Calculated properties

formula, space group, method, E_f [eV/atom]
orthorhombic La2AlPb, Amm2, MACE-MPA-0 (machine-learned potential), -0.49